Computed values

formula & space group & system & theory & phonon frequency below which 50% of the heat is carried for a grain size of 100 nm [cm⁻¹] & phonon frequency below which 90% of the heat is carried for a grain size of 100 nm [cm⁻¹] \\
\hline
Ba2MnIrO6 & Fm-3m & at 300 K & r²SCAN+U & 75 & 229 \\